Task: estimate the r²SCAN result for Y3NiRh2 in Pnma.
Answer: electrical resistivity due to phonon scattering at 300 K in the direction of highest conductivity (r²SCAN plus any spin-orbit coupling correction) 38.54 μΩ-cm

Q: What does r²SCAN give for ScSiB in P-6m2 (spin-orbit: if heavy)?
A: The electrical resistivity due to phonon scattering at 300 K in the direction of highest conductivity (r²SCAN plus any spin-orbit coupling correction) is 18.60 μΩ-cm, the resistivity along the most resistive direction divided by that along the least resistive (r²SCAN, any spin-orbit correction included) is 1.30, the phonon-limited electrical resistivity at 77 K from the Ziman formula is 1.30 μΩ-cm, the d ln ρ$_{e}$-ph/dT at T = 300 K (r2SCAN, SOC-corrected where applicable) is 0.447 % per K, the Drude momentum relaxation time of electrons at 300 K in r2SCAN, with any spin-orbit coupling correction included is 27.7 fs and the plasma frequency (r2SCAN, with any SOC correction) is 2.96 eV.

Task: estimate the r²SCAN result for β-MoGe$_{2}$ in I4/mmm (spin-orbit: if heavy).
Answer: electrical resistivity due to phonon scattering at 300 K in the direction of highest conductivity (r²SCAN plus any spin-orbit coupling correction) 19.92 μΩ-cm, resistivity along the most resistive direction divided by that along the least resistive (r²SCAN, any spin-orbit correction included) 1.66, phonon-limited resistivity at 77 K from the Ziman formula (r2SCAN, including any spin-orbit correction) 2.87 μΩ-cm, d ln ρ$_{e}$-ph/dT at T = 300 K (r2SCAN, SOC-corrected where applicable) 0.384 % per K, Drude momentum relaxation time of electrons at 300 K in r2SCAN, with any spin-orbit coupling correction included 38.6 fs and plasma frequency (r2SCAN, with any SOC correction) 2.16 eV

Q: What does r²SCAN give for Sc$_{5}$C$_{2}$S$_{3}$ in R$\bar{3}$m (spin-orbit: if heavy)?
A: The electrical resistivity due to phonon scattering at 300 K in the direction of highest conductivity (r²SCAN plus any spin-orbit coupling correction) is 23.96 μΩ-cm, the resistivity along the most resistive direction divided by that along the least resistive (r²SCAN, any spin-orbit correction included) is 1.38, the phonon-limited resistivity at 77 K from the Ziman formula (r2SCAN, including any spin-orbit correction) is 2.24 μΩ-cm, the temperature coefficient of the phonon-limited resistivity at 300 K is 0.420 % per K, the Drude momentum relaxation time of electrons at 300 K in r2SCAN, with any spin-orbit coupling correction included is 17.2 fs and the plasma frequency (r2SCAN, with any SOC correction) is 3.28 eV.

Q: What does r²SCAN give for Be$_{15}$AlC$_{8}$ in F$\bar{4}$3m (spin-orbit: if heavy)?
A: The electrical resistivity due to phonon scattering at 300 K in the direction of highest conductivity (r²SCAN plus any spin-orbit coupling correction) is 5.65 μΩ-cm, the resistivity along the most resistive direction divided by that along the least resistive (r²SCAN, any spin-orbit correction included) is 1.00, the phonon-limited resistivity at 77 K from the Ziman formula (r2SCAN, including any spin-orbit correction) is 0.09 μΩ-cm, the temperature coefficient of the phonon-limited resistivity at 300 K is 0.747 % per K, the Drude momentum relaxation time of electrons at 300 K in r2SCAN, with any spin-orbit coupling correction included is 46.1 fs and the plasma frequency (r2SCAN, with any SOC correction) is 4.33 eV.

Q: What does r²SCAN give for Li2Pd2Be7B in R3m (spin-orbit: if heavy)?
A: The electrical resistivity due to phonon scattering at 300 K in the direction of highest conductivity (r²SCAN plus any spin-orbit coupling correction) is 13.95 μΩ-cm, the resistivity along the most resistive direction divided by that along the least resistive (r²SCAN, any spin-orbit correction included) is 1.25, the phonon-limited resistivity at 77 K from the Ziman formula (r2SCAN, including any spin-orbit correction) is 0.93 μΩ-cm, the temperature coefficient of the phonon-limited resistivity at 300 K is 0.507 % per K, the Drude momentum relaxation time of electrons at 300 K in r2SCAN, with any spin-orbit coupling correction included is 21.5 fs and the plasma frequency (r2SCAN, with any SOC correction) is 3.77 eV.

Q: What does r²SCAN give for TiAlGe in Cmcm (spin-orbit: if heavy)?
A: The electrical resistivity due to phonon scattering at 300 K in the direction of highest conductivity (r²SCAN plus any spin-orbit coupling correction) is 11.44 μΩ-cm, the resistivity along the most resistive direction divided by that along the least resistive (r²SCAN, any spin-orbit correction included) is 2.66, the phonon-limited electrical resistivity at 77 K from the Ziman formula is 1.85 μΩ-cm, the d ln ρ$_{e}$-ph/dT at T = 300 K (r2SCAN, SOC-corrected where applicable) is 0.391 % per K, the Drude momentum relaxation time of electrons at 300 K in r2SCAN, with any spin-orbit coupling correction included is 14.6 fs and the plasma frequency (r2SCAN, with any SOC correction) is 4.33 eV.

Q: What does r²SCAN give for ScVC$_{2}$ in Pnma?
A: The electrical resistivity due to phonon scattering at 300 K in the direction of highest conductivity (r²SCAN plus any spin-orbit coupling correction) is 33.31 μΩ-cm.